DFT results

Q: What does PET-MAD-S 1.6+D3(BJ) (machine-learned potential) give for calcium zirconium sulfide (R32, no. 155)?
A: The heat of formation is -2.1 eV atom⁻¹.

Q: What does DFT (PBEsol) give for Ir₂RhAl₃ (P-3m1, no. 164) (remark: doubtful: it includes the strain energy of another functional's geometry)?
A: The heat of formation is -1.0 eV atom⁻¹.

Task: estimate the PET-OMat-S (machine-learned potential) result for Ti2Cd (I4/mmm).
Answer: heat of formation -0.1 eV atom⁻¹

Q: What does r2SCAN meta-GGA give for Cu₃AgI₄ (P-43m, no. 215) (remark: doubtful: it includes the strain energy of another functional's geometry)?
A: The heat of formation is -0.3 eV atom⁻¹.

Task: estimate the SevenNet-0+D3(BJ) (machine-learned potential) result for BaSrBiNbO6 (I-4).
Answer: heat of formation -2.5 eV atom⁻¹

Task: estimate the r2SCAN+rVV10 result for Bi₂Sb₂S₃Te₃ (Cm, no. 8) (remark: doubtful: it includes the strain energy of another functional's geometry).
Answer: heat of formation -0.3 eV atom⁻¹

Task: estimate the LAK result for Ge₂Si₃C₃Sn₂ (P3m1, no. 156) (remark: doubtful: it includes the strain energy of another functional's geometry).
Answer: heat of formation 0.5 eV atom⁻¹

Task: estimate the r2SCAN+rVV10 result for antimony triselenide (Pnma, no. 62) (remark: doubtful: it includes the strain energy of another functional's geometry).
Answer: heat of formation -0.3 eV atom⁻¹
When it is measured, the formation enthalpy is -127.7 kJ/mol (298 K).

Q: What does DFT (PBE) give for Sn3SiGe2O12 (P2)?
A: The heat of formation is -1.6 eV atom⁻¹.

Task: estimate the SevenNet-l3i5 (machine-learned potential) result for CaC2-I (I4/mmm).
Answer: heat of formation -0.1 eV atom⁻¹
Experimentally, it has a formation enthalpy of -0.217 eV/atom (298 K).

Task: estimate the PET-OMat-S+D3(BJ) (machine-learned potential) result for ordered Sc₀.₅In₀.₅N (C2/m, no. 12).
Answer: heat of formation -1.0 eV atom⁻¹

Q: What does PET-OMat-S (machine-learned potential) give for Pd₄Pt₂Ge₃ (Amm2, no. 38)?
A: The heat of formation is -0.5 eV atom⁻¹.

Q: What does PET-OMAD-S (machine-learned potential) give for Bi₂Sb₂TeS₅ (Cm, no. 8) (remark: doubtful: it includes the strain energy of another functional's geometry)?
A: The heat of formation is -0.3 eV atom⁻¹.

Q: What does DFT-LDA give for ordered Zr₀.₅Ti₀.₅O₂ (Pc, no. 7) (remark: doubtful: it includes the strain energy of another functional's geometry)?
A: The heat of formation is -3.6 eV atom⁻¹.
Experiment gives ZrTiO4 (Pbcn) a formation enthalpy of -2024.1 kJ/mol (298 K).

Task: estimate the DFT (PBE) result for GeSiN2O (Cm).
Answer: heat of formation -1.1 eV atom⁻¹

Task: estimate the DFT (PBE) result for Cs₂AgBi (Cmcm, no. 63).
Answer: heat of formation -0.3 eV atom⁻¹

Task: estimate the rev-vdW-DF2 result for BN (P-6m2).
Answer: heat of formation -1.4 eV atom⁻¹
Measurements on BN (phase not stated) find a formation enthalpy of -254.4 kJ/mol (298 K).

Q: What does PET-OMat-S+D3(BJ) (machine-learned potential) give for ordered In₀.₂Ga₀.₈As (I-4, no. 82)?
A: The heat of formation is -0.3 eV atom⁻¹.

Task: estimate the DFT (PBEsol) result for MgNi₂O₄ (I4₁/a, no. 88).
Answer: heat of formation -1.4 eV atom⁻¹

Q: What does r2SCAN+rVV10 give for NiCu (C2/m, no. 12) (remark: doubtful: it includes the strain energy of another functional's geometry)?
A: The heat of formation is 0.1 eV atom⁻¹.

Q: What does SevenNet-l3i5 (machine-learned potential) give for WMoSTe₃ (Pmc2₁, no. 26) (remark: doubtful: it includes the strain energy of another functional's geometry)?
A: The heat of formation is -0.3 eV atom⁻¹.

Q: What does PET-OMat-S (machine-learned potential) give for Ir3TeSe5 (Cm)?
A: The heat of formation is -0.3 eV atom⁻¹.

Task: estimate the DFT (PBE) result for InGa3AlAs5 (Cm).
Answer: heat of formation -0.3 eV atom⁻¹

Task: estimate the PBE+D3(BJ) result for SbVC2 (R3m).
Answer: heat of formation 0.8 eV atom⁻¹

Q: What does DFT (PBEsol) give for ordered NiGe₀.₅Si₀.₅ (Pmn2₁, no. 31) (remark: doubtful: it includes the strain energy of another functional's geometry)?
A: The heat of formation is -0.5 eV atom⁻¹.

Q: What does r2SCAN+D3(BJ) give for Al₄AsPS₃ (P-6m2, no. 187) (remark: doubtful: it includes the strain energy of another functional's geometry)?
A: The heat of formation is -0.6 eV atom⁻¹.

Task: estimate the MACE-MPA-0+D3(BJ) (machine-learned potential) result for Cu3In2AlO6 (C2/m).
Answer: heat of formation -1.5 eV atom⁻¹

Task: estimate the vdW-DF2 result for Ga2AsSb (P3m1) (remark: doubtful: it includes the strain energy of another functional's geometry).
Answer: heat of formation -0.2 eV atom⁻¹

Task: estimate the DFT (PBEsol) result for Al₅In₃Ga₂As₁₀ (Pm, no. 6).
Answer: heat of formation -0.3 eV atom⁻¹

Q: What does DFT (PBEsol) give for rock-salt PbSe (Fm-3m)?
A: The heat of formation is -0.5 eV atom⁻¹.
In experiments on it, the formation enthalpy is -102.9 kJ/mol (298 K).

Task: estimate the DFT (PBEsol) result for SrCaSbI (P4/mmm, no. 123).
Answer: heat of formation -1.3 eV atom⁻¹

Q: What does r2SCAN meta-GGA give for thortveitite-type magnesium pyroarsenate (C2/m, no. 12)?
A: The heat of formation is -2.0 eV atom⁻¹.